Simulation summary

| Crystal | Space group | System | Method | Result |
|---|---|---|---|---|
| CH2N4 | #1 | at a pressure of 6 GPa | HSE06+D3(BJ) | theoretical bandgap 6.27 eV |
| o-MAX TiMo2AlC2 | - | - | PET-MAD-S 1.6 (machine-learned potential) | C44 129.0 GPa; VRH Poisson's ratio 0.257; polycrystalline longitudinal sound velocity 7.046 km/s; transverse wave speed c_T in a polycrystalline solid 4.028 km/s; θ_D from elastic constants 578.7 K |